Calculations on hexagonal ordered W0.5Mo0.5O2 (space group P-6m2) with PET-MAD-S 1.6+D3(BJ) (machine-learned potential) yield a shear modulus (Hill average) of 59.51 GPa, a Young's modulus (Hill average) of 145.8 GPa, an elastic constant C11 of 481.9 GPa, an elastic constant C12 of 124.2 GPa, an elastic constant C13 of 1.05 GPa and an elastic constant C33 of 42.21 GPa.

Calculations on tetragonal Cu6PtGa (space group P4/mmm) with PET-OMat-S (machine-learned potential) yield a shear modulus (Hill average) of 43.34 GPa, a Young's modulus (Hill average) of 118.4 GPa, an elastic constant C11 of 185.2 GPa, an elastic constant C12 of 119.9 GPa, an elastic constant C13 of 135.2 GPa and an elastic constant C33 of 170.1 GPa.

With PET-OMAD-S (machine-learned potential), we obtain for Au3Cu (space group Pm-3m) a shear modulus (Hill average) of 34.57 GPa, a Young's modulus (Hill average) of 96.58 GPa, an elastic constant C11 of 190.3 GPa, an elastic constant C12 of 139.5 GPa, an elastic constant C44 of 42.47 GPa and a Poisson's ratio (Hill average) of 0.397.

Calculations on Ca3Fe2O6 (space group I4/mmm) with rigid-ion Morse (force field) yield a shear modulus (Hill average) of 50.69 GPa, a Young's modulus (Hill average) of 134.6 GPa, an elastic constant C11 of 193.3 GPa, an elastic constant C12 of 158.7 GPa, an elastic constant C13 of 63.64 GPa and an elastic constant C33 of 224.4 GPa.